hexagonal Hf1 N2 W1 (P-6, no. 174) / SevenNet-l3i5 (machine-learned potential) / shear modulus (Hill average) 65.39 GPa / Young's modulus (Hill average) 181.4 GPa / elastic constant C11 320.2 GPa / elastic constant C12 243.8 GPa / elastic constant C13 206.2 GPa / elastic constant C33 469.5 GPa
L12 Ni3Pd / PET-OMat-S (machine-learned potential) / shear modulus (Hill average) 79.97 GPa / Young's modulus (Hill average) 210.1 GPa / elastic constant C11 255.4 GPa / elastic constant C12 153.9 GPa / elastic constant C44 108.5 GPa / Poisson's ratio (Hill average) 0.314